First-principles data

La2Zn4Ga3Si (P-4m2) was studied in r²SCAN, where its density of states at the Fermi level equals 0.30 per eV per atom.